the gas-phase reaction Ir(EtCp)(chd) → Ir(chd) + EtCp, chd: 1,3-cyclohexadiene / r2SCAN-D4//PBE0-D3(BJ) (remark: not checked against measurements) / reaction enthalpy at 298 K: 491.0 kJ mol⁻¹
the gas-phase ion-pair formation e⁻ + (SiH2O)3 → H5O3Si3⁺ (SMILES O1[SiH]O[SiH2]O[SiH2]1) + H⁻ + e⁻, parent molecule: cyclotrisiloxane / B2GP-PLYP-D3(BJ)//ωB97X-D3(BJ) (remark: not checked against measurements) / thermodynamic threshold (T = 0 K): 10.11 eV
amorphous indium gallium zinc oxide with an atomic ratio of In:Ga:Zn = 5:1:6, O atom (bonded to 1 In and 2 Zn; 2.72 Å from the defect) at interstitial H (charge -1; as H on metal; nearest metals Zn at 1.7 Å, Zn at 1.7 Å, Ga at 2.8 Å, Zn at 3.0 Å and In at 3.1 Å) / r²SCAN (remark: not checked against measurements; a learned potential made the glass; usually not the lowest form at this charge; without the cell's charged background, about 0.2 eV higher per unit of positive charge; with the core hole its sign may differ) / initial-state contribution to the O 1s binding energy shift from the average over O atoms in the defect-free film: -0.26 eV / defect-induced initial-state shift in the O 1s binding energy of the same atom: -0.21 eV
hydrogen transfer from adsorbed N(CH$_3$)$_2$ to the Si-terminated HfSi(210) surface (b < c < a setting) to form adsorbed CH$_3$NCH$_2$ / rev-vdW-DF2 (remark: not checked against measurements) / reaction energy for separately adsorbed reactants and products: 0.18 eV
S substituting for W at the coincidence interface of tetragonal WSi2(110) with Ti-terminated TiN(111), one solute atom per 0.71 nm², matched at 4:9 surface cells, rotated by 0.2°, TiN strained by 1.2% and 0.4% / r²SCAN (remark: not checked against measurements; an idealized interface, with no sites tried inside the TiN; the conductor would break within itself first) / ΔE$_{FS}$ of a substitutional solute, bulk WSi$_2$ site to WSi$_2$ fracture surface (negative if bound): -6.70 eV
Cu$_2$O(100) with 5.6 bridging OH/nm² (model of native copper oxide), reaction Ru(EtCp)2 → C14H17Ru* + H* (by C-H scission; Ru(EtCp)2 = bis(ethylcyclopentadienyl)ruthenium) at a full inhibitor layer of aniline (bound by aniline + OH* → C6H6N* + H2O; 4.2 per nm²), 1.43 nm² supercell / optB88-vdW//r2SCAN+rVV10 (remark: not checked against measurements; a surface atom is drawn up, over an unknown barrier; from a constrained structure, not a true saddle) / saddle-point energy relative to the isolated reactants: 2.73 eV / activation barrier from the adsorbed state: 3.65 eV / TS energy on the inhibited surface relative to that on the uninhibited surface, each at its best site: 2.25 eV
antiparallel PtS$_2$ homobilayer with the stacking sequence AbC AcB, +2% equibiaxial strain, bottom-up stacking notation, uppercase anions / rev-vdW-DF2 (remark: not checked against measurements) / E$_{VBM}$ − E$_{vac}$ (top side): -5.960 eV / CBM energy referenced to the top-surface vacuum level: -5.021 eV
α-cristobalite SiO2(101) with 4.9 single silanols per nm², Cl atom (in CH3Cl2HfO; bonded to Hf; Cl-Hf 2.34 Å) of the adsorbed product of the step O-HfCl3* + MeOH → O-HfCl2(OMe)* + HCl (earlier: HfCl4 binds at O-H and loses Cl as HCl), coverage 0.61 per nm² / r2SCAN+rVV10 (remark: the product may have lower forms) / height along the surface normal, measured from the adsorbate-free slab's topmost heavy atom: 2.8 Å
amorphous indium gallium zinc oxide with an atomic ratio of In:Ga:Zn = 4:1:1, O atom (bonded to 3 In and 1 Zn; 3.50 Å from the defect) at interstitial H (charge +1; as a hydroxyl; nearest metals In at 2.6 Å, In at 2.6 Å, In at 2.7 Å, In at 3.2 Å and In at 3.5 Å) / LAK on r2SCAN geometries (remark: such values missed their lab check; a learned potential made the glass; the structure isn't a minimum in HSE06) / ¹⁷O quadrupolar coupling constant C_Q: 1.44 MHz
β-Si$_3$N$_4$(0001) surface with 6.0 NH$_2$ and 6.0 NH groups per nm², etch step (*N)2SiF2 + Cl2(g) → (*N)SiClF2 + *NCl (Cl2 breaking the Si-N back bond; once the site has reacted with 1 HF; the site also has a dative bond to *NH2), 1.50 nm² surface cell / r2SCAN+rVV10 / Si-Cl distance of the newly formed bond in the product: 2.38 Å / N-Cl distance of the newly formed bond in the product: 1.77 Å
thermal-mode ALD Rh on Rh(211) (precursor: Rh(CH$_2$CHCH$_2$)(CO)$_2$, co-reactant: O$_2$), doses: 10 Pa for 2 s then 100 Pa for 10 s, with 5 s purges / a mean-field microkinetic model on optB88-vdW//rev-vdW-DF2 (worse than guessing on published processes) (remark: this model missed its lab check; every site acts as a step edge in the model; the precursor already loosens a ligand as it lands; the model has no sink for the precursor's carbon, so any that stays limits growth; saturation is unsure, as dense layers rebuild the surface; self-limited growth, with solid RhO2 favoured; the cycles swing, perhaps falsely, and their mean is taken) / net Rh GPC at 200 °C: 4.7 atoms/nm²
monoclinic HfO2 (P21/c), F on O's site next to F on O's site, in its lowest form at each charge / HSE (remark: not checked against measurements) / algebraically smallest eigenvalue of P$_{ij}$, the elastic dipole tensor, in the 0 charge state (positive if the crystal expands): -9.0 eV / P$_2$ (q = 0), elastic dipole tensor eigenvalue with P$_1$ ≤ P$_2$ ≤ P$_3$ (positive for expansion): 0.6 eV / elastic dipole tensor, max. principal value (q = 0, > 0 for expansion): 2.8 eV
amorphous Ta$_2$O$_5$ with 4.7 OH per 100 Å² of surface, reaction Ru(acac)2(CO)2 → Ru(acac)(CO)2* + acac* (Ru(acac)2(CO)2 = bis(acetylacetonato)dicarbonylruthenium), 1.27 nm² supercell / r2SCAN+rVV10 (remark: not checked against measurements; one patch of a glass that a learned potential made; the slab has a lower form) / energy change from isolated reactants to adsorbed products, surface annealed: -0.34 eV
Σ9(5 5 11)/(1 1 13)[1$\bar{1}$0] asymmetric tilt grain boundary of fcc iridium / RPBE (remark: the same calculation in r2SCAN missed its lab check) / interfacial energy of the grain boundary: 1.305 J/m²
dissociation of [Sb(OH)$_4$(H$_2$O)$_2$]⁺ into [Sb(OH)$_5$(H$_2$O)] and H⁺ in aqueous solution / PBE0-D3(BJ)/SMD//B3LYP-D4 with no outer waters and a literature proton hydration energy (remark: the same calculation in ωB97M-V/SMD missed its lab check; the method's mean absolute error on like measurements is 4.1 log units) / negative base-10 logarithm of the acid dissociation constant at 25 °C: -3.9
the gas-phase dissociative electron attachment e⁻ + V(O)Me2 → V(O)Me⁻ + CH3 / B2GP-PLYP-D3(BJ)//ωB97X-D3(BJ) (remark: not checked against measurements) / thermodynamic threshold (T = 0 K): 1.50 eV
Pca2₁ HfO$_2$ with 37.5% Ce on the cation sites, zero stress, single Hf$_{20}$Ce$_{12}$O$_{64}$ SQS, single domain, axis 1 ∥ long axis, axis 3 ∥ P (fluorite reference) / r2SCAN+rVV10 (remark: not checked against measurements; the polar phase is strongly distorted; functionals disagree widely) / piezoelectric modulus e$_{33}$: 0.87 C/m²
AlFI on Al/Ir-terminated IrAl(110) / r2SCAN+rVV10//rev-vdW-DF2 (remark: the same calculation in rev-vdW-DF2 missed its lab check; some starts fell apart, so it may be short-lived) / formation energy taking Al(s), HF(g), HI(g) and H$_2$(g) as the reference states: -4.74 eV
zinc telluride, point defect $\mathrm{Ti_{Zn}}$, each chemical potential set to the energy per atom of the pure element / r2SCAN+rVV10 with HSE06 band edges (remark: not checked against measurements) / energy of defect formation with the Fermi level at the gap centre: 0.41 eV / preferred defect charge q with the electron chemical potential at mid-gap: 0.00 e
gas-phase reaction GaH2(NMe2) → GaH + HNMe2 / r2SCAN-D4//PBE0-D3(BJ) (remark: not checked against measurements) / H$_{TS}$ − H$_{reactants}$ at 298 K, single step: 228.2 kJ mol⁻¹
isolated neutral S–Cs atom pair, lowest-energy state found, with respect to the isolated atoms / scalar-relativistic MP2 (remark: not checked against measurements) / pair potential V(r) at r = 0.9 Å: 247.0 eV / pair potential V(r) at r = 1 Å: 170.2 eV / pair potential V(r) at r = 1.1 Å: 117.7 eV / pair potential V(r) at r = 1.2 Å: 80.75 eV / pair potential V(r) at r = 1.3 Å: 54.25 eV / pair potential V(r) at r = 1.4 Å: 36.10 eV
the gas-phase dissociation Ti(NEtMe)⁻ → Ti⁻ + NEtMe / ωB97M-V//ωB97X-D3(BJ) (remark: not checked against measurements) / dissociation energy D_0: 3.36 eV
the aqueous equilibrium C3H3O4⁻ ⇌ C3H2O4²⁻ + H⁺, ligand, in any protonation state: malonate / ωB97M-V/SMD//B3LYP-D4 with 12 explicit outer waters plus a DLPNO-CCSD(T) correction found without them (remark: the method's mean absolute error on like measurements is 1.0 log units; a structure keeps a stray imaginary mode) / negative base-10 logarithm of the acid dissociation constant at 25 °C: 5.8
Al-doped HfO2/SiO2 on Si(001), Hf atom (bonded to 5 O at 1.99 to 2.14 Å; 2.6 Å into the amorphous HfO2 from the SiO2/HfO2 interface nearest the channel's lower face) in a stack / HSE06 ΔSCF (remark: atoms' shifts narrowly missed their lab check; one small model of the interface; a final state kept from drawing electrons into an empty level; the frozen core made Hf's shifts 21% too large in test molecules) / ΔE$_B$(Hf 4f) referenced to the average line position inside the a-HfO$_2$ layer: -0.10 eV